Calculated properties

Y3InO6 (Ia-3), ion: H, by: interstitial, directions: 1 / r2SCAN (on a learned potential's structures, which DFT didn't relax again where its forces were small, with any size correction from that potential's own relaxations) / interstitial H migration barrier along the lowest-energy path 0.879 eV
La₂ZnSnO₆ (P2₁/c, #14) / r2SCAN / compression modulus 155 GPa